Simulation summary

| Crystal | Case | Functional | Cell volume per cation at the saddle point [Å³] | Computed bandgap (at the transition state) [eV] |
|---|---|---|---|---|
| polar Pca2₁ ZrO2 containing Ca on 3.12% of cation sites together with compensating O-site vacancies on 1.56% of O sites | (111) layer under equibiaxial strain of +2%, one Zr31CaO63 special quasi-random cell, domain-wall-free polarization reversal through the tetragonal phase | r2SCAN+rVV10 | 34.55 | 4.2 |